First-principles data

Ga at the Si site near the Si3N4-on-Al0.25Ga0.75N polar-face interfaces, interface 1, a-Si3N4 on the metal face of Al0.25Ga0.75N(0001), 5.6 Å into the Si3N4, site coordinated by 4 N by HSE06 (remark: one site in one model; this method missed its lab check) => Fermi-contact term A_iso for N-14, atom of highest spin density, q = 0 62.1 MHz
substitutional nitrogen (N_O) with additional hydrogen near the a-Al2O3/a-In3GaZn2O8 heterointerface, distance from interface 1 into the amorphous In3GaZn2O8: 6.9 Å by HSE06 (remark: one site in one model; this method missed its lab check) => Fermi-contact term A_iso for N-14, atom of highest spin density, q = +3 32.0 MHz